Q: What does r²SCAN+U give for Cu3O3V in P-31m?
A: The net magnetization is 0.00 μB/atom.

Task: estimate the HSE result for Mg2O3Sr in Immm.
Answer: calculated smallest direct band-gap energy E_g,dir 5.03 eV and calculated band gap with SOC 5.03 eV

Q: What does r²SCAN+rVV10 give for MnRu2Se5 in Cmc2_1?
A: The calculated band gap is 0.40 eV.

Q: What does r²SCAN give for N4Ti2Zn3 in Pmc2_1?
A: The crystal density is 4.96 g/cm3, the energy above the convex hull of competing phases is 78 meV per atom, the cohesive energy (E_coh) is 4.53 eV/atom and the total density of states (TDOS) at E_F is 0.05 per eV per atom.

Task: estimate the r²SCAN+D4 result for the (01-15) surface of rhombohedral elemental antimony.
Answer: surface formation energy 0.39 J/m2

Q: What does r²SCAN give for ErMo3 in R-3m?
A: The cell volume per atom is 19.0 Å3/atom.

Q: What does r²SCAN give for the (10-17) surface of Hf4Ta2ReC3N2 in P63/mmc?
A: The surface formation energy is 2.68 J/m2.

Q: What does r²SCAN+rVV10 give for the (001) surface of WO3 (tungstia) in P-42_1c?
A: The surface formation energy is 2.10 J/m2.